Simulation summary

Calculations on a neutral S-site vacancy in parkerite (Ni3Bi2S2) with DFT (r2SCAN) yield a change of the net moment by a vacancy of 0.00 μB. With DFT (PBEsol), we obtain for SrPd2Pt3 (30-31) in #191 a surface energy of 1.65 J/m². Calculations on MgInCrSe4 in Imma with hybrid DFT (HSE06) yield a computed least direct gap of 1.89 eV and a computed band gap with spin-orbit coupling of 1.79 eV. Calculations on TaSbO5 in #15 with DFT (r2SCAN) yield a bulk modulus of 222 GPa. Calculations on Ti2Ni3Cu3 in #155 with revTPSS yield a volume of 12.0 Å³ per atom. Calculations on TiRhGe in #62 with DFT (r2SCAN) yield an energy of formation of -0.82 eV per atom. With r2SCAN+rVV10, against HSE06's band edges, we obtain for interstitial H in In7Te10 in #155 a defect's deepest level, from the nearer band edge of 0.44 eV, a defect's donor level, below the conduction-band bottom of 0.44 eV, a defect's acceptor level, above the valence-band top of 1.28 eV and a formation energy of interstitial H⁺ at the valence-band top of 0.44 eV. Calculations on Ba2GeSe in #63 with r2SCAN+rVV10 yield a volume of 34.9 Å³ per atom. Calculations on InAsSe in #62 with HSE06 with spin-orbit coupling yield a computed band gap of 1.24 eV. With DFT (r2SCAN), we obtain for Hf3FeGe3 (001) in #12 a surface energy of 1.57 J/m². With DFT (r2SCAN), we obtain for cesium tetrafluorooxovanadate(V) (CsVOF4) in #62 an energy of formation of -3.09 eV per atom. Calculations on zincblende aluminium antimonide with r2SCAN+rVV10 yield a density-of-states mass of the electrons of 1.39 mₑ, a density-of-states mass of the holes of 1.39 mₑ, an electrons' least distance to the next band, among the states near their edge of 0.24 eV, an electron mass in the lightest direction of 0.35 mₑ, an electron mass in the heaviest direction of 0.35 mₑ and a distance from the electrons' edge to the other spin's of 0.00 eV. Experimentally, it has an electron mass of 0.39 m_e (300 K). With DFT (r2SCAN), we obtain for YPt2Au3 in #44 an energy of formation of -0.65 eV per atom. Calculations on Zr3ZnN (001) in #63 with DFT (r2SCAN) yield a surface energy of 1.98 J/m². With r2SCAN+D4, we obtain for hexagonal Sb2Te in P-3m1 an elongation of the equilibrium shape of 1, a flatness of the equilibrium shape of 2.33, a share of the equilibrium shape on its main form of face of 50 %, a mean surface energy of the equilibrium shape of 0.30 J/m², a formation energy of a 5 nm particle of 0.027 eV per atom and a sphericity of the equilibrium shape of 0.79. Calculations on Er7Ni2Te2 (011) in #44 with RPBE yield an adsorption energy of H by RPBE of -0.67 eV.